DFT results

subsurface interstitial H under the Rh(100) surface, the most weakly bound atom of an adsorbed layer of 10.4 H atoms/nm² (6 per cell), with the others left on the surface, most stable site 2.15 to 4.3 Å deep; r2SCAN+rVV10 on rescaled rev-vdW-DF2 geometries (remark: the same calculation in rev-vdW-DF2 missed its lab check on pure metals); energy relative to adsorbed H: 0.83 eV
H absorbed interstitially just under the (10-10) surface of Ru, H coverage 14.4 atoms/nm² (10 per cell), most weakly bound atom at its most stable subsurface site within 2.15 Å of the surface, the rest staying adsorbed; r2SCAN+rVV10 on rescaled rev-vdW-DF2 geometries (remark: the same calculation in rev-vdW-DF2 missed its lab check on pure metals); energy relative to adsorbed H: 0.83 eV
interstitial hydrogen just below the aluminum-terminated (110) surface of Al3Ti, H coverage 10.0 atoms/nm² (7 per cell), most weakly bound atom at its most stable subsurface site within 2.15 Å of the surface, the rest staying adsorbed; BEEF-vdW on rescaled rev-vdW-DF2 geometries (remark: the same calculation in rev-vdW-DF2 missed its lab check on pure metals); energy relative to adsorbed H: 0.37 eV